Calculated properties

Within r²SCAN, cubic Pd3Bi2S2 (I213, no. 199) is found to have a T_c using a Morel–Anderson pseudopotential μ* of 0.10 of 0.23 K and a T_c using a Morel–Anderson pseudopotential μ* of 0.16 of 0.00 K.
cubic La3Al (Pm-3m, no. 221) was studied in r²SCAN, where its T_c using a Morel–Anderson pseudopotential μ* of 0.10 equals 17 K and its T_c using a Morel–Anderson pseudopotential μ* of 0.16 equals 14 K.